First-principles data

| Formula | System | Functional | Remark | ΔBE(Zn 2p) relative to the Zn mean in the defect-free film [eV] |
|---|---|---|---|---|
| amorphous InGaZnO4 | Zn atom (neighbours O at 1.83, 1.86 and 1.97 Å; nearest metal Zn at 2.76 Å; 3.94 Å from the defect) at interstitial H (charge +1; as a hydroxyl; nearest metals Zn at 2.6 Å, In at 2.6 Å, Ga at 2.6 Å, In at 2.7 Å and Zn at 2.8 Å) | LAK ΔSCF on r2SCAN geometries | not checked against measurements; a learned potential made the glass; includes a lasting rearrangement of the glass; without the cell's charged background, about 0.2 eV higher per unit of positive charge | 0.65 |
| a-GaZnO (Ga:Zn = 1:2) | Zn atom (with a share of the trapped electrons; neighbours O at 1.94 and 1.97 Å; nearest metal Zn at 2.37 Å; 2.89 Å from the defect) at interstitial H (charge -1; as a hydroxyl; nearest metals Ga at 2.4 Å, Zn at 2.4 Å, Zn at 2.5 Å, Zn at 2.6 Å and Zn at 2.7 Å) | r2SCAN ΔSCF | not checked against measurements; a learned potential made the glass; metals trap two of the electrons, and in HSE06 such forms are almost never as stable as charge +1; without the cell's charged background, about 0.2 eV higher per unit of positive charge | -0.07 |